crystal; symmetry; functional; width of the hyperbolic energy window [eV]; chroma √(a*² + b*²); L*; CIELAB a*; CIE 1976 colour parameter b*; lowest of the three principal plasma energies [eV]
SrAlB₄; P6/mmm; r2SCAN; 0.00; 15; 68; -11; 10; 4.07